When tetragonal Sr2YMn3O8 [P4/mmm] (absolute temperature 300 K) is calculated with r²SCAN+U, the wavenumber below which vibrational modes carry 50% of the heat current is 91 1/cm and the wavenumber below which vibrational modes carry 90% of the heat current is 416 1/cm.